Computed values

| crystal | symmetry | case | method | result |
|---|---|---|---|---|
| NbAu2 | Cmcm | Li substituting for Au, 1 in 24 | r2SCAN meta-GGA | lattice constant a 8.572 Å; lattice constant b 5.034 Å; lattice constant c 4.803 Å; mean distance from the doped site to its 12 nearest neighbours 2.873 Å; change in volume per atom -0.457 % |
| palladium monotelluride(112̄0) surface | R3m | 5.5 Å thick film | r2SCAN meta-GGA | surface energy 0.47 J/m2 |